Computed values

Task: estimate the r²SCAN result for KGaGeO₄ in P31c, #159.
Answer: per-atom electron population of the occupied K(3p) states 6.0, occupied K 3p band center relative to the valence band maximum -11.06 eV, per-atom electron population of the occupied Ga(4s) states 0.5, occupied Ga 4s band center relative to the valence band maximum -5.71 eV, per-atom electron population of the occupied Ga(4p) states 0.8 and occupied Ga 4p band center relative to the valence band maximum -3.07 eV

Task: estimate the r2SCAN+rVV10 result for C9H14Br2O2 in P-1.
Answer: per-atom electron population of the occupied C(2p) states 2.8, occupied C 2p band center relative to the valence band maximum -4.53 eV, per-atom electron population of the occupied H(1s) states 0.7, occupied H 1s band center relative to the valence band maximum -4.74 eV, per-atom electron population of the occupied O(2p) states 4.5 and occupied O 2p band center relative to the valence band maximum -3.27 eV

Task: estimate the r2SCAN+rVV10 result for AlNS2Cl6 in P21/m.
Answer: per-atom electron population of the occupied Cl(3p) states 5.3 and occupied Cl 3p band center relative to the valence band maximum -1.61 eV

Task: estimate the r2SCAN+rVV10 result for K₂TlLaCl₆ in P2₁/c, #14.
Answer: per-atom electron population of the occupied La(4f) states 0.2, occupied La 4f band center relative to the valence band maximum -1.31 eV, per-atom electron population of the occupied Cl(3p) states 5.6 and occupied Cl 3p band center relative to the valence band maximum -1.60 eV

Q: What does r²SCAN give for Ca₆Ag₂Zn in Fmmm, #69?
A: The per-atom electron population of the occupied Ag(4d) states is 9.9, the normalized first moment of the occupied Ag 4d projected density of states about EF is -4.95 eV, the per-atom electron population of the occupied Zn(3d) states is 10 and the normalized first moment of the occupied Zn 3d projected density of states about EF is -7.15 eV.

Q: What does r²SCAN give for Sr₂Ir₅Ge₄ in Fmmm, #69?
A: The per-atom electron population of the occupied Ir(5d) states is 8.2, the normalized first moment of the occupied Ir 5d projected density of states about EF is -2.98 eV, the per-atom electron population of the occupied Ge(4s) states is 1.4, the normalized first moment of the occupied Ge 4s projected density of states about EF is -9.73 eV, the per-atom electron population of the occupied Ge(4p) states is 2.9 and the normalized first moment of the occupied Ge 4p projected density of states about EF is -4.29 eV.

Task: estimate the r²SCAN result for ZrMn6Sn4Ge2 in P6/mmm.
Answer: per-atom electron population of the occupied Zr(4d) states 3.2, normalized first moment of the occupied Zr 4d projected density of states about EF -2.05 eV, per-atom electron population of the occupied Mn(3d) states 5.8, normalized first moment of the occupied Mn 3d projected density of states about EF -2.44 eV, per-atom electron population of the occupied Sn(5s) states 1.5 and normalized first moment of the occupied Sn 5s projected density of states about EF -7.58 eV

Task: estimate the r²SCAN result for Rb₂KMnH₆ in Fm3̄m, #225.
Answer: per-atom electron population of the occupied H(1s) states 1.4 and occupied H 1s band center relative to the valence band maximum -3.89 eV

Q: What does r2SCAN+rVV10 give for BaPdSnBi in Cmcm, #63?
A: The per-atom electron population of the occupied Ba(5p) states is 6.0, the normalized first moment of the occupied Ba 5p projected density of states about EF is -13.85 eV, the per-atom electron population of the occupied Pd(4d) states is 9.4, the normalized first moment of the occupied Pd 4d projected density of states about EF is -3.37 eV, the per-atom electron population of the occupied Sn(5s) states is 1.5 and the normalized first moment of the occupied Sn 5s projected density of states about EF is -7.39 eV.

Q: What does r²SCAN give for La2PdInO6 in P21/c?
A: The per-atom electron population of the occupied In(5s) states is 0.5, the occupied In 5s band center relative to the valence band maximum is -6.19 eV, the per-atom electron population of the occupied In(5p) states is 0.7, the occupied In 5p band center relative to the valence band maximum is -4.31 eV, the per-atom electron population of the occupied O(2p) states is 4.8 and the occupied O 2p band center relative to the valence band maximum is -3.14 eV.

Task: estimate the r2SCAN+rVV10 result for C₂₂H₂₇Cl₂NSn in C2, #5.
Answer: per-atom electron population of the occupied N(2p) states 2.3, occupied N 2p band center relative to the valence band maximum -5.97 eV, per-atom electron population of the occupied H(1s) states 0.7, occupied H 1s band center relative to the valence band maximum -5.05 eV, per-atom electron population of the occupied Sn(5s) states 1.1 and occupied Sn 5s band center relative to the valence band maximum -6.28 eV

Q: What does r²SCAN give for Sc₆CoAs₂ in P6̄2m, #189?
A: The per-atom electron population of the occupied Sc(3d) states is 1.9, the normalized first moment of the occupied Sc 3d projected density of states about EF is -1.71 eV, the per-atom electron population of the occupied Co(3d) states is 7.9, the normalized first moment of the occupied Co 3d projected density of states about EF is -1.94 eV, the per-atom electron population of the occupied As(4s) states is 1.6 and the normalized first moment of the occupied As 4s projected density of states about EF is -11.56 eV.